Task: estimate the DFT-r2SCAN result for Pr3ZrSb5 [P63/mcm].
Answer: width of the hyperbolic range of photon energy 0.00 eV, chroma C* 3, lightness L* 77.4, redness a* 0.00, yellowness b* 3 and least plasma energy over polarisations 2.04 eV